Simulation summary

compound & functional & closest C(ads)–Ru(surf) contact [Å] & C–C bond length in the adsorbate [Å] & intramolecular C–H bond length of the adsorbed species [Å] \\
\hline
CCHCHC adsorbed on Ru(10-11) & rev-vdW-DF2 & 2.07 & 1.44 & 1.09 \\